Ba3PbO4 [Amm2]
functional: SCAN
median energy of optical excitations: 6.552 eV

ilmenite-type ZnGeO3, under biaxial strain of -0.75% in the (11-20) plane
functional: r²SCAN
median energy of optical excitations: 10.78 eV
strain-induced change in total energy: 1.358 meV per atom
half-trace of the in-plane stress tensor (compression negative): -2.702 GPa

Ca2ScBiSn2O9 [Cmmm, #65]
functional: r²SCAN
median energy of optical excitations: 6.848 eV

TlHgF3 [Pm-3m, #221]
functional: MS1
median energy of optical excitations: 7.096 eV

BiAsO4 [I4_1/amd, #141]
functional: HSE06+BSE
median energy of optical excitations: 6.822 eV

TeS2 [P4_12_12, #92]
functional: r²SCAN
median energy of optical excitations: 3.066 eV

BN [F-43m, #216]
functional: GGA-PBEsol
median energy of optical excitations: 12.18 eV

BeCu2GeS4 [I-4, #82], under biaxial strain of -0.5% in the (001) plane
functional: GGA-PBEsol
median energy of optical excitations: 4.515 eV
strain-induced change in total energy: 0.361 meV per atom
half-trace of the in-plane stress tensor (compression negative): -0.608 GPa

ordered Sc0.25Ga0.5Al0.25N [Pmm2, #25]
functional: r²SCAN
median energy of optical excitations: 7.087 eV

InSbSSe2 [P3m1, #156]
functional: r2SCAN+rVV10
median energy of optical excitations: 3.417 eV

ZnGeP2 [Pmn2_1, #31]
functional: HSE
median energy of optical excitations: 4.859 eV
relative energy vs. I-42d ordering: 72.40 meV per atom

AgNaIn2Te4 [I-42m, #121], fixed AgCuIn2Te4 cell
functional: r²SCAN
median energy of optical excitations: 4.473 eV